aluminum monotelluride (C2/m, no. 12) / r2SCAN+rVV10 / heat of formation -0.39 eV/atom
Na$_{23}$Sb$_{7}$S$_{32}$(100) (C2, no. 5) / DFT (r2SCAN) (remark: perhaps lowered by a distortion) / surface energy σ 0.30 J/m2
Ga$_{13}$Cs$_{3}$As$_{10}$ (R$\bar{3}$, no. 148) / r2SCAN+rVV10 / bulk modulus K 55 GPa
Pd$_{4}$YBaGe$_{2}$Si$_{2}$ (P4/mmm, no. 123) / DFT (r2SCAN) / atomic volume 19.5 Å³ per atom